Computed values

We ran ωB97X-D3(BJ) on the transition state of the gas-phase ligand exchange Ti(CH3)Cl3 + Al(N(CH3)2)3 → Ti(N(CH3)2)Cl3 + Al(N(CH3)2)2(CH3) (singlet path) and found that its Al-C distance (forming bond) is 2.40 Å and its Al-C Mayer bond order (forming bond) is 0.29.
When the reaction of AlH(CH3)(NH2) with NH3 to form AlH(NH2)2 and CH4 in the gas phase is calculated with ωB97X-D3(BJ), the Al-C distance (reacting bond in the first reactant) is 1.95 Å, the Al-C Mayer bond order (reacting bond in the first reactant) is 1.08, the Hirshfeld charge on the Al in the first reactant is 0.54 e, the H-N distance (reacting bond in the second reactant) is 1.01 Å and the H-N Mayer bond order (reacting bond in the second reactant) is 1.00.